Crystal & Space group & Case & Functional & Remark & Result \\
\hline
gallium nitride (GaN) & - & N–Fe defect pair ($\mathrm{N_{i}}$–$\mathrm{Fe_{Ga}}$), charge +2, spin 2, about C1 symmetry, nucleus: Ga with 4 N at 1.93 to 1.96 Å, 3.2 Å from the atom with the most spin, mean of 2 alike & PBEsol on HSE06 geometries & may be spin-contaminated & ⁶⁹Ga quadrupole coupling constant -7.49 MHz; N↑ − N↓ in the atom's Voronoi cell 0.014 electrons \\
beta-gallium oxide & - & O–Zr defect pair ($\mathrm{O_{i}}$–$\mathrm{Zr_{Ga}}$), charge 0, spin 1/2, on the Ga site with 6 O at a mean 2.00 Å, about C1 symmetry, nucleus: Ga with 5 O at 1.86 to 2.00 Å, 2.0 Å from the atom with the most spin & PBEsol on HSE06 geometries & this charge is never the stable one & ⁶⁹Ga quadrupole coupling constant 20.9 MHz; N↑ − N↓ in the atom's Voronoi cell -0.006 electrons \\
α-Al2O3 & R-3c & Ga on Al's site next to N on O's site, charge 0, spin 1/2, about C1 symmetry, nucleus: Ga with 1 N at 1.89 Å and 5 O at 1.90 to 2.09 Å, part of the defect, 1.89 Å from the atom with the most spin & HSE06 & - & ⁶⁹Ga quadrupole coupling constant -24.4 MHz; asymmetry of the EFG tensor 0.62; N↑ − N↓ in the atom's Voronoi cell 0.003 electrons; s-projected spin magnetization within the atom's PAW sphere -0.005 electrons; N$_p$↑ − N$_p$↓ in the atom's PAW sphere -0.004 electrons; N$_d$↑ − N$_d$↓ in the atom's PAW sphere 0.007 electrons \\
wurtzite AlN & P63mc & Ga on Al's site next to Mg on Al's site, charge 0, spin 1/2, about Cs symmetry, nucleus: Ga with 4 N at 1.92 to 1.96 Å, part of the defect, 1.96 Å from the atom with the most spin & DD-PBE0 on HSE06 geometries & - & ⁶⁹Ga quadrupole coupling constant 19.3 MHz; N↑ − N↓ in the atom's Voronoi cell -0.006 electrons \\
HZO (HfZrO$_4$) & No. 7 & Y–Ga defect pair ($\mathrm{Y_{Zr}}$–$\mathrm{Ga_{Hf}}$), polar orthorhombic phase, Hf and Zr in alternate (001) planes, charge -1, spin 1/2, about C1 symmetry, nucleus: Ga with 6 O at 1.98 to 2.06 Å, part of the defect, 2.0 Å from the atom with the most spin & DD-PBE0 on HSE06 geometries & this charge is never the stable one & ⁶⁹Ga quadrupole coupling constant 12.0 MHz; N↑ − N↓ in the atom's Voronoi cell -0.008 electrons \\
4H-silicon carbide & - & Ga–Cl defect pair ($\mathrm{Ga_{Si}}$–$\mathrm{Cl_{C}}$), 4H polytype, charge -1, spin 1/2, on the hexagonal site of C and the hexagonal site of Si, about C1 symmetry, nucleus: Ga with 3 C at 1.93 to 1.94 Å and 1 Cl at 2.32 Å, part of the defect, 3.83 Å from the atom with the most spin & PBEsol on HSE06 geometries & - & ⁶⁹Ga quadrupole coupling constant 91.9 MHz; N↑ − N↓ in the atom's Voronoi cell 0.000 electrons \\